Simulation summary

1. isolated Na⁰–S⁰ atom pair, classical trajectories on the repulsive branch of the lowest potential curve found, at the stated c.m. energy: scalar-relativistic r2SCAN (remark: not checked against measurements) momentum-transfer cross section at 100 eV 2.45 Å², momentum-transfer cross section at 300 eV 1.36 Å², momentum-transfer cross section at 1000 eV 0.621 Å², momentum-transfer cross section at 3000 eV 0.245 Å²
2. O vacancy close to the o-Hf₀.₅Zr₀.₅O₂(100)/a-SiO₂ heterointerface, 0.3 Å into the orthorhombic Hf0.5Zr0.5O2 from interface 1, total charge +2, reaction: H in the O vacancy + H on a nearby anion → the vacancy + H2: HISS (remark: one path at one site in one model; an end point may not be fully relaxed; more than one step, with one saddle converged; the path dips below its end; not checked against measurements) reverse reaction barrier 0.60 eV
3. gaseous tetrakis(tert-butoxo)zirconium (Zr(OtBu)4), O atom (bonded to C and Zr; one of 4 alike), one molecule in free space: r2SCAN+rVV10 O-C bond distance 1.41 Å, O-Zr bond distance 1.94 Å
4. β-Si3N4 [P63/m], Ti on Si's site next to a vacancy of N, charge 0, spin 1/2, on the N site with 3 Si at a mean 1.73 Å, about Cs symmetry, nucleus: Si with 4 N at 1.70 to 1.75 Å, 2.96 Å from the atom with the most spin, mean of 2 alike: DD-PBE0 on HSE06 geometries (remark: the isotropic part lacks core polarization) isotropic part of the ²⁹Si hyperfine tensor -14.7 MHz, anisotropic ²⁹Si hyperfine constant b (A∥ = a + 2b) -0.86 MHz
5. surface reaction CNH₂_ads → NH₂_ads + C_ads at the Al/Ir-terminated (110) surface of IrAl: rev-vdW-DF2 (remark: this method missed its lab check; the surface itself rearranges) activation energy from the adsorbed reactant 1.68 eV
6. MoSi2, step along [001] on the (110) surface, C11b structure, unreconstructed, one layer high, from the vicinal (310) surface with terraces 4.5 Å wide: PBEsol decrease in step formation energy per step period upon structural relaxation 132 meV, excess broken bonds over the flat terrace per repeat unit of the step edge (bond length ≤ 3.13 Å) 6, repeat distance along the step 7.82 Å, step height 2.26 Å
7. NH₃(a) → NH₂(a) + H(a) on the Mo(321) facet: optB88-vdW//rev-vdW-DF2 (remark: the same calculation in rev-vdW-DF2 missed its lab check) activation energy from the adsorbed reactant 0.68 eV, transition-state energy relative to the gas-phase reactant -0.51 eV
8. neutral Ge–Si bond hydrolysis in Ge(GeH₃)₂(OH)–SiH₃ (SiGe cluster model) in water, +3 explicit H2O, pure H2O, direct, no adduct: ωB97M-V/SMD//B3LYP-D4 (remark: this method missed its lab check; ωB97M-V's barriers for Ge and SiGe are far above those from measured etch rates) in vacuo electronic energy contribution to the free energy of activation at 25 °C 145.8 kJ mol⁻¹, continuum solvation term of the activation Gibbs energy ΔG‡ at 25 °C -23.6 kJ mol⁻¹, zero-point component ΔE_ZPE of the Gibbs activation energy at 25 °C -0.9 kJ mol⁻¹, thermal enthalpy correction to ΔG‡ (excluding ZPE) at 25 °C -0.5 kJ mol⁻¹, entropic barrier −TΔS‡ at 25 °C 46.3 kJ mol⁻¹
9. amorphous InGaZnO4, In atom (neighbours O at 2.06, 2.08, 2.16, 2.28 and 2.38 Å; H at 2.35 Å; nearest metal Zn at 3.18 Å; 2.35 Å from the defect) at interstitial H (charge 0; as H on metal; nearest metals Zn at 1.7 Å, Zn at 1.8 Å, In at 2.4 Å, Zn at 2.5 Å and In at 3.2 Å): LAK on r2SCAN geometries (remark: a learned potential made the glass; this form is never the stable one in HSE06) atomic s spin population ρ_s in the PAW sphere -0.005 electrons, spin-up minus spin-down p occupancy of the atom's PAW sphere -0.007 electrons, d contribution to the atomic spin moment inside the PAW sphere -0.001 electrons
10. O vacancy occupied by a single H atom in amorphous In-Sn-Zn-O (In:Sn:Zn = 3:1:2), site-averaged value: r2SCAN (remark: a learned potential made the glass; not checked against measurements) reaction energy per H atom for vacancy filling by H₂ gas (negative if favourable), vacancy charge 0 empty and +1 filled, E_F at the conduction band minimum -0.77 eV, reaction energy per H atom for vacancy filling by H₂ gas (negative if favourable), vacancy charge +2 empty and +1 filled, E_F at the conduction band minimum 0.20 eV
11. SiCl(ads) on Si-precovered Rh(111) with an Si areal density of 15.9 × 10^14 cm⁻², slab cell with a surface area of 1.01 nm²: rev-vdW-DF2 (remark: this method missed its lab check on clean surfaces) E_form (ref. SiH₄(g), HCl(g), H₂(g)) -1.23 eV, E_ads − E_ads(clean surface), positive if weaker 1.64 eV
12. hydroxylated m-ZrO₂(1̄11) with 4.5 bridging OH/nm², reaction [C6H5N]H* + MoO2Cl2 → [C6H5N]MoO2Cl* + HCl at a full inhibitor layer of aniline (bound by aniline + OH* → C6H6N* + H2O; 2.3 per nm²), less one molecule per cell,, 10 Pa gas pressure, 1.33 nm² cell: transition-state theory on HSE06-D3(BJ)//r2SCAN+rVV10 (remark: not checked against measurements; an upper limit; with estimated vibrations) lg of the reactive collision probability at the surface at 400 °C 0.0
13. LaF₃ surface with (0001) orientation, reaction La* + 3 F* + 3 Zn(C2H5)2(g) → La vacancy + La(C2H5)3(g) + 3 ZnF(C2H5)(g) at a top La atom (originally bonded to 9 F), 1.33 nm² slab cell: r2SCAN+rVV10 (remark: this method missed its lab check on which materials etch) overall reaction energy per atom removed 10.69 eV
14. the reaction Co(acac)2* → Co(acac)* + acac* on Si-terminated CoSi2(111), acac: acetylacetonate: rev-vdW-DF2 (remark: DFT didn't follow the whole path) length of the breaking Co-O bond in the transition state 2.22 Å, imaginary frequency of the transition state (magnitude, rigid slab) 122 cm-1, q_ads(TS), net Bader charge -2.15 e, zero-point vibrational energy correction to the forward reaction barrier -0.06 eV
15. monoclinic HfO2 [P21/c], Au on Hf's site, charge -2, spin 1/2, about C1 symmetry, nucleus: O with 3 Hf at 2.13 to 2.18 Å and 1 Au at 2.23 Å, 2.23 Å from the atom with the most spin: r2SCAN on HSE06 geometries (remark: in a test radical the isotropic part was over 25% off the all-electron value) ¹⁷O isotropic hyperfine coupling constant -75.3 MHz, oxygen-17 anisotropic hyperfine constant b, defined by A∥ = a + 2b -20.6 MHz
16. C_Si–H complex near the interface between SiO₂ and the polar faces of 4H-SiC, d = 5.8 Å into 4H-SiC, interface 1: SiO₂/Si-face 4H-SiC(0001): HSE06 (remark: one site in one model; the passivant doesn't stay bonded at the defect; not checked against measurements) binding energy (positive if bound) relative to interstitial H 7.0 Å into the 4H-SiC (Fermi level at the VBM of 4H-SiC) 1.71 eV, binding energy (positive if bound) relative to interstitial H 7.0 Å into the 4H-SiC (Fermi level at mid-gap of 4H-SiC) 1.78 eV